Simulation summary

formula, symmetry, functional, remark, alloy formation enthalpy from the Pm parent compounds MgZn₅SSe₅ and MgZn₅STe₅ [meV per atom]
monoclinic MgZn₅STe₂Se₃, Pm, DFT (LDA), doubtful: it includes the strain energy of another functional's geometry, 3.084